DFT results

We ran r2SCAN with HSE06's shift on amorphous SnZnInMgO$_x$ (Sn:Zn:In:Mg = 37:30:19:14) (remark: a learned potential made the glass) and found that its n at 633 nm is 2.047.
When amorphous indium germanium oxide (Ge/(In+Ge) = 0.05) is calculated with r2SCAN with HSE06's shift (remark: a learned potential made the glass), the n at 633 nm is 2.150.
We ran r2SCAN with HSE06's shift on amorphous 49.5ZnO–24.7SnO₂–18.3SiO₂–7.5Ga₂O₃ (mol%) (remark: a learned potential made the glass) and found that its n at 633 nm is 1.887.
We ran r2SCAN with HSE06's shift on amorphous Zn66Hf25In9 oxide (remark: a learned potential made the glass) and found that its n at 633 nm is 2.045.